compound	space group	functional	volume [Å³/atom]
Cs5Hg6Sn5F29	P2/m, No. 10	DFT-r2SCAN	19
LiPt2In	I4/mmm, No. 139	DFT-r2SCAN	15
BaSbO3Br	R-3, No. 148	DFT-r2SCAN	22
Hg2SO3F2	P21/m, No. 11	r2SCAN+D4	19
Pb2NbW2O8	Pmmm, No. 47	DFT-r2SCAN	14
TaNCl2	Imm2, No. 44	r2SCAN+rVV10	21
TiW2	I4/mmm	DFT-r2SCAN	16
Na2ZnSi5	I-42d	DFT-PBE	19
TlVO3	Pbcm, No. 57	DFT-r2SCAN	17
HfZrH	Cmme	DFT-r2SCAN	16
Ba2HgMoO6	Fm-3m	DFT-HSE06	15
NaBiF4	P4/mmm, No. 123	DFT-r2SCAN	14